| crystal | space group | system | functional | result |
|---|---|---|---|---|
| ScAlN2 | P4/mmm | +0.8% biaxial strain in the (110) plane | DFT (PBE) | energy relative to the unstrained cell 1.566 meV/atom; mean in-plane stress, positive in tension 3.218 GPa |
| Ge2Si | P3m1 | -0.75% uniaxial strain along [11-20] | PET-MAD-S 1.6 (machine-learned potential) | energy relative to the unstrained cell 0.525 meV/atom; uniaxial stress, positive in tension -0.961 GPa |
| tantala (Ta<sub>2</sub>O<sub>5</sub>) | Cmmm, no. 65 | +2.4% uniaxial strain along [010], other dimensions held | SevenNet-l3i5 (machine-learned potential) | energy relative to the unstrained cell 8.791 meV/atom; uniaxial stress, positive in tension 8.007 GPa |
| Co2Pd | P-3m1 | -1% biaxial strain in the (0001) plane | MACE-MPA-0 (machine-learned potential) | energy relative to the unstrained cell 3.294 meV/atom; mean in-plane stress, positive in tension -4.292 GPa |
| α-quartz silica | P3<sub>2</sub>21, no. 154 | +2% biaxial strain in the (0001) plane | r2SCAN+D3(BJ)-ATM | energy relative to the unstrained cell 2.888 meV/atom; mean in-plane stress, positive in tension 1.752 GPa |
| rhenium boride (Re<sub>3</sub>B) | Cmcm, no. 63 | +3% uniaxial strain along [010], other dimensions held | PET-OMat-S (machine-learned potential) | energy relative to the unstrained cell 16.57 meV/atom; uniaxial stress, positive in tension 13.71 GPa |
| ordered MoS<sub>1.75</sub>Se<sub>0.25</sub> | Cm, no. 8 | +1.6% biaxial strain in the (100) plane | PET-OMAD-S+D3(BJ) (machine-learned potential) | energy relative to the unstrained cell 7.238 meV/atom; mean in-plane stress, positive in tension 4.322 GPa |
| WTeMo<sub>2</sub>O<sub>12</sub> | P4, no. 75 | -2.25% biaxial strain in the (100) plane | DFT (PBEsol) | energy relative to the unstrained cell 13.61 meV/atom; mean in-plane stress, positive in tension -7.753 GPa |
| A15 PtMo<sub>3</sub> | Pm-3n, no. 223 | -2.4% uniaxial strain along [111], other dimensions held | MACE-MPA-0 (machine-learned potential) | energy relative to the unstrained cell 11.56 meV/atom; uniaxial stress, positive in tension -10.39 GPa |
| PbCsBr<sub>2</sub>I | Amm2, no. 38 | -1.5% uniaxial strain along [100] | PET-OMAD-S+D3(BJ) (machine-learned potential) | energy relative to the unstrained cell 1.159 meV/atom; uniaxial stress, positive in tension -0.595 GPa |
| CoFe | P-3m1 | -1.5% biaxial strain in the (10-10) plane | MACE-MPA-0 (machine-learned potential) | energy relative to the unstrained cell 2.779 meV/atom; mean in-plane stress, positive in tension -2.660 GPa |
| IrSb3 | Im-3 | -0.8% uniaxial strain along [111] | DFT (PBEsol) | energy relative to the unstrained cell 0.724 meV/atom; uniaxial stress, positive in tension -1.144 GPa |